DFT results

According to transition-state theory on rev-vdW-DF2//r2SCAN+rVV10 (no better than guessing on published processes), the initial uptake of RuO4 after the inhibitor pyrrole (100 Pa; a layer with a one-molecule gap in each cell wherever it stays) on bare TiN(100) versus amorphous Si3N4 with 4.3 NH2 and 4.3 NH per nm² (precursor at 10 Pa) (remark: this method missed its lab check on sticking probabilities; first steps on ideal surfaces, not a film's selectivity; one patch of a glass that a learned potential made; the slab has a lower form; this approach missed its lab check on selectivity; uptake on Si3N4 is rough; uptake on TiN(100) may be too high) has an orders of magnitude in uptake-rate ratio, TiN(100) over Si$_3$N$_4$, at 150 °C of 9.5 and an orders of magnitude in uptake-rate ratio, TiN(100) over Si$_3$N$_4$, at 250 °C of 9.0.